Calculated properties

With AM05, we obtain for KTlZn2F6 (space group Fm-3m, cubic) a calculated band-gap energy of 4.0 eV.

With DD-PBE0, we obtain for RbLiCdSe2 (space group I-4m2, tetragonal) (in the unit cell of RbLiCdS2) a calculated band-gap energy of 2.8 eV.

With HSE06+D3(BJ), we obtain for TeSe2 (space group R-3m, rhombohedral) ((0001) plane strained biaxially by +2%) a calculated band-gap energy of 0.2 eV.

With HSE06, we obtain for K3LuNb2O8 (space group P-3m1, trigonal) a calculated band-gap energy of 6.0 eV.